Simulation summary

Compound & Space group & System & Functional & VBM depth below vacuum [eV] \\
\hline
Cs2KFeF6 & Fm-3m & (100) surface, ending in F over 2 Cs, from the bulk band edges & r2SCAN+U & 6.33 \\